SiH2Cl2(ads) → SiHCl2(ads) + H(ads) on the Ru(0001) surface by harmonic transition-state theory on optB88-vdW//rev-vdW-DF2 (remark: the same calculation in rev-vdW-DF2 missed its lab check on barriers; it probably has a faster way to split; no saddle, as the path falls straight to the products; a reactant or product has no intact minimum) -> log10 of the backward rate constant in s⁻¹ (300 °C, per site at unit coverages) -8.1
Et2S adsorbed on α-cristobalite SiO2(101) with 4.9 single silanols per nm², coverage 0.61 per nm², intact by ωB97M-V//r2SCAN+rVV10 (remark: the same calculation in r2SCAN+rVV10 missed its lab check) -> adsorption energy (negative if bound) -0.72 eV
O–H⁺ bonded proton at the (010)-plane 180° domain wall in Pca2₁ orthorhombic HfO2, with the tetragonal pattern reversed and the polar layers in register, which is locally Pbca, charge +1, defect at (0.25, 0.75, 0.25) of the non-polar parent's cell, 3-fold O site, one defect per 53 Å² of wall, wall moving with oxygen crossing the cation plane by r2SCAN+rVV10 (remark: not checked against measurements; uncorrected for its images' field, which can attract the wall) -> barrier for the wall to step through the defect (easier direction) 0.797 eV, barrier for the wall to step through the defect (harder direction) 0.836 eV, highest overall climb for the wall to pass the defect (easier direction) 0.929 eV, highest overall climb for the wall to pass the defect (harder direction) 0.942 eV
interstitial Mo atom in amorphous SiOC with 9% C and no H, mean over cells' lowest sites by r²SCAN (remark: not checked against measurements; the glass is a bond-switching model; inside a band) -> transition level above valence band (+3/+2) -0.10 eV
pristine (100) surface of TiN, TiCl4 adsorbed, 1.16 nm² cell by optB88-vdW//r2SCAN+rVV10 (remark: not checked against measurements) -> molecular adsorption energy (negative if bound) -4.01 eV
amorphous In-Ga-O with In:Ga = 1:5, O vacancy (charge +1; the missing O was bonded to 1 In and 3 Ga; nearest metals Ga at 1.9 Å, Ga at 2.2 Å, Ga at 2.3 Å, In at 2.5 Å and Ga at 3.4 Å) by LAK on r2SCAN geometries (remark: not checked against measurements; a learned potential made the glass; this form is never the stable one in HSE06) -> standard deviation of the whole ESR pattern from In, Ga and H hyperfine splittings 91.2 mT, standard deviation of the whole ESR pattern from In, Ga and H hyperfine splittings (without the nucleus that adds most) 16.4 mT, participation ratio of the spin (as a share of a cell of about 180 atoms) 0.038
intermediate formed during Y–O scission of the Y2O3 model cluster Y(OH)2(H2O)-OY(OH)2(H2O) by aqueous HCl, 3 further explicit waters, etchant at 1 mol/L, its parts already together, a path on which the metal first binds the new group; at this point: with the bond whole and a new group other than water on the metal by B3LYP-D4/C-PCM -> Y-O distance (bond to the leaving group) 2.238 Å, Y-Cl distance (new bond) 2.639 Å, angle between the new bond and the bond to the leaving group 130 degrees
gaseous SiMeI, name: iodo(methyl)silicon by r2SCAN-D4//ωB97X-D3(BJ) (remark: not checked against measurements) -> vertical ionization energy 8.36 eV, adiabatic ionization energy 8.01 eV, vertical electron affinity 1.15 eV, adiabatic electron affinity 1.36 eV, anion vertical detachment energy 1.44 eV
aqueous cleavage of the Ti-N bond of Ti(OOH)(OH)2-NHTi(OH)3 (a cluster model of titanium nitride in peroxide) by HF2⁻, 3 further explicit waters, etchant at 1 mol/L, a path on which the metal first binds the new group by ωB97M-V/C-PCM//B3LYP-D4 (remark: this method missed its lab check; includes the metal's uptake of water; the metal may hold too few waters; forms with a further bridge, which can be much lower, were left out) -> Gibbs energy of the reactant complex relative to the separated reactants (25 °C) 3.4 kJ/mol, Gibbs energy of the first transition state relative to the separated reactants (Ti-F forms and H transfer, 25 °C) 21.5 kJ/mol, Gibbs energy of the first intermediate relative to the separated reactants (with the bond whole and a new group other than water on the metal, 25 °C) -14.2 kJ/mol, Gibbs energy of the second transition state relative to the separated reactants (Ti-F forms, 25 °C) 1.1 kJ/mol, Gibbs energy of the second intermediate relative to the separated reactants (with the bond whole and a new group other than water on the metal, 25 °C) -69.3 kJ/mol, Gibbs energy of the third transition state relative to the separated reactants (Ti-N breaks, 25 °C) -55.2 kJ/mol
hydroxylated alpha-Al2O3 (0001) surface with 15.3 bridging OH groups per square nanometre, reaction O-H* + Zr(NEtMe)4 → O-Zr(NEtMe)3* + HNEtMe (first ligand exchange), 1.37 nm² cell by RPBE//r2SCAN+rVV10 (remark: not checked against measurements; other bonds change too) -> reaction energy (from the separated reactants to the separated products) 0.21 eV
single Pb atom on free-standing graphene with a three-atom vacancy by r2SCAN+rVV10 (remark: not checked against measurements; leaving the opening costs more) -> barrier to pass through the sheet from where it lands 1.50 eV
amorphous Ga-Zn-O with Ga:Zn = 1:5, Zn atom (bonded to 4 O; 3.36 Å from the defect) at interstitial H (charge -1; as a hydroxyl; nearest metals Zn at 2.3 Å, Zn at 2.4 Å, Ga at 2.5 Å, Zn at 2.5 Å and Zn at 2.6 Å) by r²SCAN (remark: such values missed their lab check; a learned potential made the glass; it may ionize in a larger cell; metals trap two of the electrons, and in HSE06 such forms are almost never as stable as charge +1; includes a lasting rearrangement of the glass) -> quadrupole coupling C_Q of ⁶⁷Zn 31.3 MHz, field-gradient asymmetry η 0.11
CH3CCH/Ir(111) by r2SCAN+rVV10//rev-vdW-DF2 (remark: the same calculation in rev-vdW-DF2 missed its lab check) -> adsorption energy (negative if bound) -3.38 eV, formation energy (against CH4(g) and H2(g)) 1.92 eV
Si-terminated TiSi(210) slab with CH3CH2CHC adsorbed (bulk axes b < c < a) by rev-vdW-DF2 -> shortest bond from adsorbate C to surface Si 1.91 Å, shortest bond from adsorbate C to surface Ti 2.07 Å, longest C-C bond length within the adsorbate 1.53 Å
single W adatom on W(110) at −1.5% biaxial strain by GGA-PBEsol (remark: the same calculation in r2SCAN+rVV10 missed its lab check on metal adatoms) -> adsorption energy from the free atom (negative if bound) -7.597 eV
fluorinated m-HfO2(-111) with 18.3 F/nm², ligand transfer F* + HCOOH → HCOO* + HF, which hands HCOO to a top Hf atom (originally bonded to 5 F and 3 O), 1.31 nm² cell by HSE06-D3(BJ)//r2SCAN+rVV10 (remark: not checked against measurements; the starting site has a lower form; the surface is metastable, as it has a lower form) -> adsorption energy before reaction (negative if bound) -1.25 eV, reaction energy (from the separated reactants to the adsorbed products, before desorption) 0.12 eV, reaction energy (from the separated reactants to the separated products, in the surface's lowest form found) -0.40 eV
gaseous [InBr3]2, name: indium tribromide dimer by ωB97M-V without VV10//ωB97X-D3(BJ) -> dipole moment 0.01 D
amorphous In-Ga-Zn oxide (In:Ga:Zn = 2:1:1), hydroxyl's H at interstitial H (charge -1; with two electrons trapped on metals) by r²SCAN (remark: such values missed their lab check, which had only other elements; a learned potential made the glass; most sites may ionize in a larger cell; some sites aren't minima in HSE06; most sites include a lasting rearrangement of the glass; most sites are probably less stable than at charge +1) -> size of the quadrupole coupling C_Q of ²H (mean over the 4 sites where its O is bonded to 1 In and 1 Ga) 0.218 MHz, size of the quadrupole coupling C_Q of ²H (mean over the 3 sites where its O is bonded to 1 In, 1 Ga and 1 Zn) 0.264 MHz, size of the quadrupole coupling C_Q of ²H (mean over the 3 sites where its O is bonded to 1 In and 2 Zn) 0.192 MHz
star-C4 adsorbed on Si-terminated TaSi2(10-12), star-C4: three bare carbon atoms around a fourth by rev-vdW-DF2 (remark: this method missed its lab check) -> formation energy (against CH4(g) and H2(g)) 5.88 eV
gas-phase reaction Hf(MeCp)2Me(OMe) + NH3 → Hf(MeCp)2Me(NH2) + MeOH by ωB97M(2)//PBE0-D3(BJ) (remark: not checked against measurements) -> reaction enthalpy at 298 K 61.9 kJ/mol
hydroxylated bixbyite In2O3(111), with 3.4 bridging OH per nm², reaction O-H* + Sn(iPr)(NMe2)3 → O-Sn(iPr)(NMe2)2* + HNMe2 (first ligand exchange), 1.78 nm² cell by HSE06-D3(BJ)//r2SCAN+rVV10 (remark: not checked against measurements) -> adsorption energy before reaction (negative if bound) -1.77 eV, reaction energy (from the separated reactants to the separated products) -0.97 eV, reaction energy (from the separated reactants to the separated products, at the best site found) -2.07 eV, reaction energy (from the separated reactants to the adsorbed products, before desorption) -1.69 eV, desorption energy of the gaseous product 0.72 eV
scandium nickel silicide (Sc3Ni4Si4) (Immm), r2SCAN structure, axes a < b < c by HSE06 + Boltzmann transport with a constant mean free path (remark: not checked against measurements) -> transverse orbital magnetoresistance Δρ/ρ (averaged over three axes, with field times mean free path at 100 T nm) 2.6 %, transverse orbital magnetoresistance Δρ/ρ (averaged over three axes, with field times mean free path at 1000 T nm) 58 %, longitudinal orbital magnetoresistance Δρ/ρ (averaged over three axes, with field times mean free path at 100 T nm) 1.4 %, longitudinal orbital magnetoresistance Δρ/ρ (averaged over three axes, with field times mean free path at 1000 T nm) 24 %
a free-standing (011) film of 8 cation layers cut from polar orthorhombic (Pca21) Hf0.5Zr0.5O2, polar axis c, Hf and Zr in alternate planes, with 2 × (O replaced by 2 F) on each face per 37 Å² cell by r2SCAN+rVV10 (remark: not checked against measurements) -> mean cation Bader charge in cation layer 1 (counted from the polarization's positive face) 2.69 e, mean cation Bader charge in cation layer 2 (counted from the polarization's positive face) 2.69 e, mean cation Bader charge in cation layer 3 (counted from the polarization's positive face) 2.67 e, mean cation Bader charge in cation layer 4 (counted from the polarization's positive face) 2.67 e, mean cation Bader charge in cation layer 5 (counted from the polarization's positive face) 2.67 e, mean cation Bader charge in cation layer 6 (counted from the polarization's positive face) 2.67 e
amorphous In-Ga-O with In:Ga = 1:1, In atom (bonded to 5 O and 1 H; to 6 O without the defect; 2.13 Å from the defect) at an O vacancy holding one H (charge +1; as H on metal; the missing O was bonded to 4 In; nearest metals In at 2.2 Å, In at 2.3 Å, In at 2.4 Å, In at 2.5 Å and In at 3.7 Å) by r²SCAN (remark: such values missed their lab check, which had only other elements; a learned potential made the glass) -> quadrupole coupling C_Q of ¹¹⁵In -271 MHz, field-gradient asymmetry η 0.89